## H-terminated Si(111) (one H per surface Si atom), etch step (*Si)GeI3 + H2O(g) → *SiH + GeI3(OH)(g) (H2O breaking the last Ge-Si back bond), 1.15 nm² cell
r2SCAN+rVV10 results
change in supercell dipole along the outward surface normal, from the pre-reaction surface to the post-reaction surface free of gaseous products: 0.32 e Å